First-principles data

[r2SCAN+rVV10] BeB12H12 [R-3]: stabilisation energy of the self-trapped hole relative to the delocalised hole = 0.34 eV, STH level depth = 1.14 eV
[r²SCAN] rhombohedral Na₄Sn₂Si₃O₁₂ [R3̄c, rhombohedral]: stabilisation energy of the self-trapped hole relative to the delocalised hole = 0.65 eV, STH level depth = 2.01 eV, O-site self-trapped hole (STH) level above the valence band edge = 2.01 eV
[r2SCAN+rVV10] triclinic Cs₆SbTe₅O₁₁F₇ [P1̄, triclinic]: stabilisation energy of the self-trapped hole relative to the delocalised hole = 1.51 eV, STH level depth = 3.28 eV
[r²SCAN] tetragonal Rb₂CaCdF₆ [I4/m, tetragonal]: stabilisation energy of the self-trapped hole relative to the delocalised hole = 1.22 eV, STH level depth = 2.79 eV
[r²SCAN] apatite-type Ba₅V₃O₁₂F: stabilisation energy of the self-trapped hole relative to the delocalised hole = 0.60 eV, STH level depth = 1.46 eV
[r²SCAN] orthorhombic Zn₂(NH₂)F₃ [Pmn2₁, orthorhombic]: stabilisation energy of the self-trapped hole relative to the delocalised hole = 1.04 eV, STH level depth = 2.33 eV
[r2SCAN+rVV10] NaCaHO [Pm]: stabilisation energy of the self-trapped hole relative to the delocalised hole = 0.83 eV, STH level depth = 1.86 eV
[r²SCAN] M'-yttrium orthotantalate: stabilisation energy of the self-trapped hole relative to the delocalised hole = 0.50 eV, STH level depth = 1.84 eV
[r²SCAN] triclinic Al₂H₄BC₂P₂O₈(PO₄) [P1̄, triclinic] (remark: no self-trapped carrier was found): stabilisation energy of the self-trapped hole relative to the delocalised hole = 0.00 eV
[r²SCAN] Be10AlCl3F20 [C2]: stabilisation energy of the self-trapped hole relative to the delocalised hole = 2.33 eV, STH level depth = 3.93 eV
[r²SCAN] ilmenite sodium metaniobate: stabilisation energy of the self-trapped hole relative to the delocalised hole = 0.89 eV, STH level depth = 2.55 eV
[r²SCAN] trigonal Y₂AgGaO₅ [P31m, trigonal]: stabilisation energy of the self-trapped hole relative to the delocalised hole = 0.22 eV, STH level depth = 1.52 eV
[r²SCAN] monoclinic lanthanum oxysulphate (La₂O₂(SO₄)) [C2/c, monoclinic]: stabilisation energy of the self-trapped hole relative to the delocalised hole = 0.77 eV, STH level depth = 2.15 eV
[r²SCAN] monoclinic RbSbO₂ [C2/c, monoclinic]: stabilisation energy of the self-trapped hole relative to the delocalised hole = 0.38 eV, STH level depth = 1.08 eV
[r²SCAN] Cu2Mg2(SO4)3 [Pbcn]: stabilisation energy of the self-trapped hole relative to the delocalised hole = 0.99 eV, STH level depth = 2.06 eV
[r2SCAN+rVV10] orthorhombic SiAs₂O₅ [Cmc2₁, orthorhombic]: stabilisation energy of the self-trapped hole relative to the delocalised hole = 0.22 eV, STH level depth = 1.10 eV
[r²SCAN] trigonal barium zinc tantalum oxide (Ba₃ZnTa₂O₉) [P3̄m1, trigonal]: stabilisation energy of the self-trapped hole relative to the delocalised hole = 0.55 eV, STH level depth = 1.84 eV
[r²SCAN] orthorhombic LiGa₃O₂N₂ [Pmc2₁, orthorhombic] (remark: no self-trapped carrier was found): stabilisation energy of the self-trapped hole relative to the delocalised hole = 0.00 eV
[r²SCAN] monoclinic Mg₄ZnS₅ [P2₁, monoclinic] (remark: no self-trapped carrier was found): stabilisation energy of the self-trapped hole relative to the delocalised hole = 0.00 eV
[r2SCAN+rVV10] monoclinic Tl₆W₂TeO₁₈ [P2₁, monoclinic]: stabilisation energy of the self-trapped hole relative to the delocalised hole = 0.53 eV, STH level depth = 1.50 eV
[r²SCAN] cubic Sb₄Si₃O₁₂ [I4̄3d, cubic]: stabilisation energy of the self-trapped hole relative to the delocalised hole = 0.45 eV, STH level depth = 1.39 eV
[r2SCAN+rVV10] monoclinic ZnV₂Si₂₁O₄₈ [C2, monoclinic]: stabilisation energy of the self-trapped hole relative to the delocalised hole = 0.90 eV, STH level depth = 1.92 eV
[r2SCAN+rVV10] triclinic NaSi₁₃C₁₂H₉ [P1, triclinic]: stabilisation energy of the self-trapped hole relative to the delocalised hole = 0.64 eV, STH level depth = 1.50 eV
[r²SCAN] trigonal Li₂CuPO₄ [P3₂21, trigonal]: stabilisation energy of the self-trapped hole relative to the delocalised hole = 1.11 eV, STH level depth = 2.34 eV